Formula  Space group  Functional  D(EF) [per eV per atom]
Ce₂Pt₄BeSi₃  P4̄m2  r2SCAN  0.73
Sr₂IrAu₃Ga₄  P4̄m2  r2SCAN  0.46
Ca₃Pd₂₀Si₆  Fm3̄m  r2SCAN  0.37
CuScTe₂  P2/m  r2SCAN+rVV10  0.011
TiCuIn₂  P4/mmm  r2SCAN  0.41
La₂Ni₃Ga₄Al  P4̄m2  r2SCAN  0.64
Ti₃IrO  I4/mcm  r2SCAN  0.54
SrIrPtGe₂  P4/nmm  r2SCAN  0.37
Pd4Pt5Cu2  C2/m  r2SCAN  1.18
La₂ScIr₄Sb₃  P4̄m2  r2SCAN  0.53
WRh₂Ir  Ama2  r2SCAN  0.68
Hf4IrAg  P4/mmm  r2SCAN  0.51
ordered Cs₁.₅Li₀.₅US₃  C2/m  r2SCAN+rVV10  0.17
ScTaPt2  Amm2  r2SCAN  0.63
Zr₃Co₂Zn₃  P6̄2m  r2SCAN  0.69
Sc₄Pd₂AgAu  R3̄m  r2SCAN  0.73